DFT results

Q: What does DFT-PBE give for Ta$_2$AsP [Imm2]?
A: The calculated density is 11.58 g cm⁻³, the average nearest-neighbor distance is 2.561 Å, the a-axis length is 3.380 Å, the b lattice parameter is 3.421 Å, the lattice constant c is 11.60 Å and the average bond length from Ta to its 6 closest atoms is 2.587 Å.

Q: What does DFT-PBEsol give for Al2SbAs [P-4m2] (1 + 1 superlattice) (remark: doubtful)?
A: The static dielectric constant ε$_0$ is 13.0.